DFT results

Zr2CoNiBi2 [P-4m2] was studied in DFT (PBEsol), where its B0 equals 126 GPa. W3Au [Pm-3n] (+0.8% uniaxial strain along [111]) was studied in DFT (r2SCAN), where its average volume per atom equals 16.0 Å³/atom. Within DFT (r2SCAN), Co6BGa2 [P-62m, hexagonal] (ferromagnetic configuration) (remark: doubtful) is found to have an average volume per atom of 10.9 Å³/atom. La4Sc4Ge4CN [Cmmm] was studied in DFT (r2SCAN), where its average volume per atom equals 22.6 Å³/atom.